First-principles data

Calculations on a random distribution of P on the Al sublattice of ScAl3 (Pm-3m, no. 221) (5.8 per 100 lattice sites, or 8% of the Al sites) with DFT (PBEsol) yield a minimum P–P nearest-neighbor distance of 3.14 angstrom, a minimum P–Sc nearest-neighbor distance of 2.63 angstrom, a minimum P–Al nearest-neighbor distance of 2.58 angstrom, a minimum Sc–Sc nearest-neighbor distance of 3.57 angstrom, a minimum Sc–Al nearest-neighbor distance of 2.76 angstrom and a minimum Al–Al nearest-neighbor distance of 2.78 angstrom.